DFT results

Q: What does HSE give for the (111) surface of RbY3F10 (Fm-3m) (ending in 3 F over 3 F and RbY3, from the bulk band edges)?
A: The electron affinity is 0.59 eV.

Q: What does r²SCAN give for substitutional aluminum next to oxygen in an interstitial position in diamond-cubic germanium (Fd-3m)?
A: The binding energy for (Al_Ge–O_i)⁻ from Al_Ge⁻ + O_i⁰ (isolated defects minus complex) is 0.76 eV.

Q: What does HSE give for the (001) surface of Ba3Hf2O7 (I4/mmm) (ending in O over Ba, from the bulk band edges)?
A: The electron affinity is -0.54 eV.

Task: estimate the r²SCAN result for the neutral barium vacancy in Ba5Ta4O15 (P-3m1) (site 2d at 1/3 2/3 0.21, Ba-rich).
Answer: Δμ_tot 0.0 μ_B

Task: estimate the HSE result for the AgCuGa2Se4 (110) surface (I-4) (AgGaSe2-terminated, with Se beneath, from the bulk band edges).
Answer: ionization energy 5.81 eV

Task: estimate the r²SCAN result for the low-temperature Ru2Ge3 (010) surface (Ru-terminated, with RuGe2 beneath).
Answer: γ_surf 2.17 J m⁻²

Q: What does r²SCAN give for the YFe2Si2 (001) surface (I4/mmm) (terminated by a half-occupied layer of Y, with Si beneath)?
A: The γ_surf is 2.11 J m⁻².

Task: estimate the HSE result for the SBN50 (100) surface (P4/mmm) (terminated by a half-occupied layer of O, with SrNb2O2 beneath, from the bulk band edges).
Answer: ionization energy 8.08 eV